First-principles data

crystal; symmetry; case; theory; remark; result
AuCd₆; R3̄, No. 148; -; r2SCAN; -; electronic density of states near the Fermi level (within about 0.2 eV) 0.260 states/eV per atom
Ti2Ta2Nb2C3; C2/m; -; optB86b-vdW; -; electronic density of states near the Fermi level (within about 0.2 eV) 0.582 states/eV per atom
CuNiLa₂Si₄; Amm2, No. 38; -1.2% isotropic strain within the (001) plane; PBEsol; -; "electronic density of states near the Fermi level (within about 0.2 eV) 0.285 states/eV per atom; strain energy 2.936 meV atom⁻¹; direction-averaged in-plane stress σip (positive for tension) -2.233 GPa"
NbV5; P-3m1; -; rSCAN; -; electronic density of states near the Fermi level (within about 0.2 eV) 1.553 states/eV per atom
Ru₆Sc₂B; Fm3̄m, No. 225; -; r2SCAN; -; electronic density of states near the Fermi level (within about 0.2 eV) 1.219 states/eV per atom
Al₅Cu₄Mn; P4/mmm, No. 123; -; r2SCAN; doubtful; electronic density of states near the Fermi level (within about 0.2 eV) 0.269 states/eV per atom
Ir₃B₂; Imma, No. 74; -1.5% strain along [001], no Poisson relaxation; BEEF-vdW; -; electronic density of states near the Fermi level (within about 0.2 eV) 0.364 states/eV per atom
Tl₂Fe₃B₂; Cmmm, No. 65; -; r2SCAN; -; "electronic density of states near the Fermi level (within about 0.2 eV) 0.492 states/eV per atom; spin polarization around the Fermi energy -31.17 %; highest spin magnetic moment among all atomic sites 2.965 Bohr magnetons"
PtRu₉; P6̄m2, No. 187; pressurized to 10 GPa; PBEsol; -; electronic density of states near the Fermi level (within about 0.2 eV) 0.819 states/eV per atom
CoSe2; C2/m; -; r2SCAN+rVV10; -; electronic density of states near the Fermi level (within about 0.2 eV) 0.294 states/eV per atom
MnP-type IrSi; Pnma, No. 62; +4.5% strain along [010], no Poisson relaxation; r2SCAN; -; "electronic density of states near the Fermi level (within about 0.2 eV) 0.493 states/eV per atom; strain energy 18.36 meV atom⁻¹; tension-positive uniaxial stress 8.537 GPa"
Pt₆TiHf₃; Amm2, No. 38; -; SG4; -; electronic density of states near the Fermi level (within about 0.2 eV) 0.504 states/eV per atom
Ir₂CoGe₄; C2/m, No. 12; -; r2SCAN; -; "electronic density of states near the Fermi level (within about 0.2 eV) 0.317 states/eV per atom; spin polarization around the Fermi energy -11.69 %; highest spin magnetic moment among all atomic sites 0.730 Bohr magnetons"
BiCu; Pmma, No. 51; -; LDA; -; electronic density of states near the Fermi level (within about 0.2 eV) 0.336 states/eV per atom
W₂B₃; Imm2, No. 44; -; r2SCAN-L; -; electronic density of states near the Fermi level (within about 0.2 eV) 0.262 states/eV per atom
CuPd₂Zr₃; Cmmm, No. 65; keeping the Zr₃Co₂Cu lattice; PBEsol; -; electronic density of states near the Fermi level (within about 0.2 eV) 1.039 states/eV per atom
Re₃Se₂Te₄; P6̄m2, No. 187; keeping the W₃Se₂Te₄ lattice; r2SCAN+rVV10; -; electronic density of states near the Fermi level (within about 0.2 eV) 0.957 states/eV per atom
Hf₅C₄O; R3̄m, No. 166; under uniaxial strain of -2% in the [112̄0] direction; AM05; -; electronic density of states near the Fermi level (within about 0.2 eV) 0.275 states/eV per atom
MnHg3Se4; P-43m; -0.5% biaxial strain in the (111) plane; AM05+SOC; -; "electronic density of states near the Fermi level (within about 0.2 eV) 0.051 states/eV per atom; highest spin magnetic moment among all atomic sites 4.124 Bohr magnetons; magnitude of the largest atomic orbital magnetic moment 0.014 Bohr magnetons"
Nb2CSe2; R-3m; -1% biaxial strain in the (0001) plane; rev-vdW-DF2; doubtful: the average over energy may be far from the value at the Fermi level itself, and can even change the other way; electronic density of states near the Fermi level (within about 0.2 eV) 0.215 states/eV per atom
In₂Sc₆ON; P4/mmm, No. 123; -; MS1; -; electronic density of states near the Fermi level (within about 0.2 eV) 0.583 states/eV per atom
TiV5Ge2; P-4m2; at 12 GPa; r2SCAN-L; -; electronic density of states near the Fermi level (within about 0.2 eV) 1.406 states/eV per atom
IrBa₂O₆; Fm3̄m, No. 225; +3% isotropic strain within the (110) plane; r2SCAN+SOC; -; "electronic density of states near the Fermi level (within about 0.2 eV) 0.636 states/eV per atom; strain energy 8.238 meV atom⁻¹; direction-averaged in-plane stress σip (positive for tension) 2.797 GPa"
Ti₂S₃Te; P3m1, No. 156; -; r2SCAN+D3(BJ); -; "electronic density of states near the Fermi level (within about 0.2 eV) 0.326 states/eV per atom; Hill shear modulus 25.98 GPa; VRH-averaged elastic modulus E 63.74 GPa; elastic stiffness constant C11 125.6 GPa; elastic stiffness constant C12 28.77 GPa; elastic stiffness constant C13 11.14 GPa"
NiCoFe₂; P4/mmm, No. 123; -4.5% (110) biaxial strain, out-of-plane dimension fixed; LDA (VWN); -; "electronic density of states near the Fermi level (within about 0.2 eV) 1.209 states/eV per atom; mean Fermi velocity ⟨vF⟩ 2.312 10⁵ m/s; spin polarization around the Fermi energy -55.45 %; highest spin magnetic moment among all atomic sites 2.459 Bohr magnetons"
HgIrF6; R-3; -; LDA; -; "electronic density of states near the Fermi level (within about 0.2 eV) 0.813 states/eV per atom; spin polarization around the Fermi energy -66.50 %"
W2In2C; P63/mmc; -; WC; -; electronic density of states near the Fermi level (within about 0.2 eV) 0.519 states/eV per atom
PbSiC2; Pmm2; at 0.5 GPa; r2SCAN+rVV10; -; electronic density of states near the Fermi level (within about 0.2 eV) 0.304 states/eV per atom
Bi₂Sc₄SeS; I4̄m2, No. 119; keeping the In₄Bi₂SeS lattice; HSE06; -; electronic density of states near the Fermi level (within about 0.2 eV) 0.496 states/eV per atom
Re₂SSeTe₂; P3m1, No. 156; -; r2SCAN+rVV10; -; electronic density of states near the Fermi level (within about 0.2 eV) 0.853 states/eV per atom
MnBPb; P2₁/m, No. 11; -; PBEsol+SOC; -; "electronic density of states near the Fermi level (within about 0.2 eV) 0.764 states/eV per atom; highest spin magnetic moment among all atomic sites 3.154 Bohr magnetons; magnitude of the largest atomic orbital magnetic moment 0.034 Bohr magnetons"
Ni5PbSi; P4/mmm; on the lattice of Ni5GeSi; TM; -; electronic density of states near the Fermi level (within about 0.2 eV) 0.205 states/eV per atom